At the transition-state theory on PBEsol with r2SCAN+rVV10's prefactor level, a single Mn adatom at a close-packed step on vicinal Au(100) (remark: the same calculation in r2SCAN+rVV10 missed its lab check on barriers) shows a downhill hop rate across the step edge, per path, 25 °C of 3e-06 s⁻¹, a downhill hop rate across the step edge, per path, 100 °C of 0.013 s⁻¹, a downhill hop rate across the step edge, per path, 250 °C of 200 s⁻¹ and a downhill hop rate across the step edge, per path, 400 °C of 40000 s⁻¹.
According to transition-state theory on r2SCAN+rVV10, a single Cr adatom at an A step (with a square microfacet) of Cu(111) (remark: this method missed its lab check on barriers) has a downhill hop rate across the step edge, per path, 25 °C of 180 s⁻¹, a downhill hop rate across the step edge, per path, 100 °C of 19000 s⁻¹, a downhill hop rate across the step edge, per path, 250 °C of 3.6e+06 s⁻¹ and a downhill hop rate across the step edge, per path, 400 °C of 6.8e+07 s⁻¹.
At the transition-state theory on RPBE level, a single Sn adatom at a close-packed step of fcc Co(100) (remark: the same calculation in r2SCAN+rVV10 missed its lab check on barriers) shows a downhill hop rate across the step edge, per path, 25 °C of 63 s⁻¹, a downhill hop rate across the step edge, per path, 100 °C of 8100 s⁻¹, a downhill hop rate across the step edge, per path, 250 °C of 2e+06 s⁻¹ and a downhill hop rate across the step edge, per path, 400 °C of 4.4e+07 s⁻¹.
At the transition-state theory on r2SCAN+rVV10 level, a single Zr adatom at a close-packed step of W(110) (remark: this method missed its lab check on barriers; the slab's magnetism may be an artefact) shows a downhill hop rate across the step edge, per path, 25 °C of 1.2e-17 s⁻¹, a downhill hop rate across the step edge, per path, 100 °C of 9.9e-12 s⁻¹, a downhill hop rate across the step edge, per path, 250 °C of 5.4e-05 s⁻¹ and a downhill hop rate across the step edge, per path, 400 °C of 0.29 s⁻¹.